Computed values

Q: What does DFT-r2SCAN give for a suspended (100)-oriented film, 2.25 nm in thickness, of HfN [Fm-3m] (10-layer slab) (remark: this method missed its lab check on elements' work functions)?
A: The WF is 2.11 eV.

Q: What does r2SCAN+rVV10 with HSE06 band edges give for substitutional arsenic on the antimony site (As_Sb) in stibnite Sb2S3 [Pnma] (at the 4c position, 5 × S at ⟨d⟩ = 2.70 Å) (remark: a charge may not be stable; a further charge may be stable)?
A: The highest stable charge q is 2 e and the lowest thermodynamically stable charge state is -2 e.

Q: What does r2SCAN molecular dynamics give for one impact of a neutral 25 eV Ar atom on monolayer of WSe2 (incident along the normal, aimed at a point 0.1 Å from the highest W atom, on a line that passes 1.84 Å from Se at the top and 1.87 Å from Se at the top, slab at 0 K, depths below the host's highest atom, negative above it) (remark: one trajectory, not a mean)?
A: The projectile depth in the 45.4 fs snapshot is -0.19 Å, the projectile depth in the 63.8 fs snapshot is -0.81 Å, the projectile depth in the 77 fs snapshot is -1.47 Å, the projectile depth in the 89.3 fs snapshot is -2.12 Å, the projectile depth in the 101.4 fs snapshot is -2.77 Å and the projectile depth in the 113.5 fs snapshot is -3.42 Å.

Task: estimate the DD-RSH-CAM result for substitutional carbon on the aluminum site (C_Al) in ordered Ga0.875Al0.125As [F-43m] (atomically ordered alloy) (remark: this method missed its lab check).
Answer: highest stable charge q 1 e and lowest thermodynamically stable charge state -1 e

Q: What does rev-vdW-DF2 + harmonic transition-state theory give for diffusion of B toward the bulk at the Al/Ru-terminated RuAl(110) surface (B at 1.3 at./nm², from its strongest binding site on the surface to its strongest within 2.15 Å below it) (remark: not checked against measurements)?
A: The log10 of the rate coefficient in 1/s at 200 °C is 4.3, the log10 of the rate coefficient in 1/s at 300 °C is 5.8 and the log10 of the rate coefficient in 1/s at 400 °C is 6.8.

Task: estimate the r2SCAN with HSE06 band edges + a polaron self-interaction correction result for substitutional hafnium on the aluminum site (Hf_Al) in ordered AlSb0.125As0.875 [F-43m] (ordered alloy, 16e Wyckoff site, 4-fold As coordination, average bond length 2.48 Å) (remark: such peaks were too low in GaN; this method missed its lab check on levels).
Answer: PL peak position for radiative hole capture by the 0 charge state 1.27 eV

Task: estimate the r2SCAN+rVV10 result for the band of the C-H stretch of CH bonded to two C and Ru (5 modes per cell) at the reacting site before the step O-Ru(C5H5)* + H2O → O-Ru(OH)* + CpH (earlier: RuCp2 binds at O-H and loses Cp as CpH) on α-cristobalite SiO2(101) with 4.9 single silanols per nm² (1.6 nm² cell) (remark: such values missed their lab check in r2SCAN+rVV10).
Answer: harmonic frequency ω of the band's lowest-frequency mode 3195 cm-1 and highest harmonic frequency in the band 3223 cm-1

Q: What does DFT-HSE06 give for V_Ge near the SiO2/Si0.5Ge0.5(001) interface with Si0.5Ge0.5 coherently strained to Si (3.7 Å into Si0.5Ge0.5 from interface 1, 1 Ge/3 Si-bonded site, E_F at VBM(Si0.5Ge0.5), Ge reservoir) (remark: one site in one model; not checked against measurements)?
A: The defect formation energy in charge state 0 is 2.13 eV, the defect formation energy in charge state -1 is 2.70 eV and the defect formation energy in charge state -2 is 3.42 eV.

Task: estimate the DFT-r2SCAN result for the recoil ejection of F from the surface of a-HfO2 with F (reconstructed) (outward normal impulse on an outermost fluorine atom bound to 1 surface hafnium atom, 1.19 nm² simulation cell at 0 K) (remark: not checked against measurements; a learned potential made the glass).
Answer: vertical dissociation energy for removing a neutral fluorine atom at fixed geometry 7.32 eV

Task: estimate the r2SCAN+rVV10 result for a 4-atom In cluster on bare TaC(100) (lowest flat-lying form).
Answer: minimum In–In distance within the cluster 3.20 Å, shortest distance to a surface C atom 2.40 Å, sum of the Bader charges of the cluster atoms 0.45 e, net Hirshfeld spin moment of the cluster 0.0 μ_B and energy to detach the cluster from the support with its shape held frozen (positive if bound) 6.61 eV

Q: What does DFT-r2SCAN give for a Zn atom (bonded to 4 O; 3.38 Å from the defect) at an O vacancy with one H 2.1 Å away (charge -1; as H on metal; the missing O was bonded to 1 Ga and 2 Zn; the metals nearest to the vacant site are Ga at 1.5 Å, Zn at 1.6 Å, Zn at 1.9 Å, Ga at 3.3 Å and Zn at 3.4 Å) in amorphous oxide with a metal composition of In:Ga:Zn = 1:1:4 (remark: not checked against measurements; a learned potential made the glass; it may ionize in a larger cell; metals trap two of the electrons, and in HSE06 such forms are almost never as stable as charge +1; without the cell's charged background, about 0.2 eV higher per unit of positive charge; with the core hole its sign may differ)?
A: The initial-state chemical shift of the Zn 1s binding energy from its mean in the defect-free film is 0.22 eV and the initial-state Zn 1s core-level binding energy shift relative to the same atom in the defect-free structure is -0.29 eV.

Q: What does DFT-r2SCAN give for Ar segregated to the coincidence interface between Mo(001) and TiN(001) (area per solute 0.79 nm², supercell with 8:9 surface cells, rotation angle 45°, in-plane strains in TiN of -0.7% and -0.7%) (remark: not checked against measurements; an idealized interface, with no sites tried inside the TiN; a lower, rearranged form isn't counted)?
A: The free-surface segregation energy of a substitutional solute in bulk molybdenum, segregated to the TiN fracture surface (negative if bound) is -8.58 eV.